B2C2Mg in #58 | r2SCAN | bulk modulus K 147 GPa
AsLaMg2S5 in #5 | r2SCAN+rVV10 | enthalpy of formation -1.48 eV atom⁻¹
Al2MoO6 in #14 | r2SCAN+rVV10 | volumetric mass density 4.22 g/cm^3 | decomposition energy ΔEd (compound minus competing phases) 17 meV atom⁻¹ | crystal binding energy relative to isolated atoms 6.18 eV atom⁻¹
BaMgTe2 in #43 | HSE06 | net magnetization 0.00 μB/atom
Fe5Al6Si2 in I-43m | r2SCAN | net magnetization 0.00 μB/atom
MoO7Pt2(110) surface in #5 | r2SCAN | E_surf 1.33 J/m2
SrGa4O7 in P63/m | r2SCANh | enthalpy of formation -2.32 eV atom⁻¹
Fe10O30V9 in #1 | r2SCAN+U | enthalpy of formation -2.06 eV atom⁻¹
CdF2Na2O in #139 | r2SCAN+rVV10 | enthalpy of formation -2.38 eV atom⁻¹
FePSc in #62 | r2SCAN | volumetric mass density 5.05 g/cm^3 | decomposition energy ΔEd (compound minus competing phases) 63 meV atom⁻¹ | crystal binding energy relative to isolated atoms 5.09 eV atom⁻¹ | density of states at the Fermi level 0.19 per eV per atom
NbFe2 in P63/mmc | r2SCAN+rVV10 | bulk modulus K 176 GPa
HfSe3Sr(130) surface in #63 | r2SCAN+rVV10 | E_surf 0.61 J/m2